## 3C-gallium monophosphide, Ga_{P}, charge -1, spin 1/2, about Cs symmetry, nucleus: P with 4 Ga at 2.36 to 2.37 Å, 3.9 Å from the atom with the most spin, mean of 2 alike
HSE06 results
remark: the isotropic part lacks core polarization
isotropic ³¹P hyperfine coupling constant: 63.8 MHz
dipolar ³¹P hyperfine coupling T (A∥ = A_iso + 2T): 18.5 MHz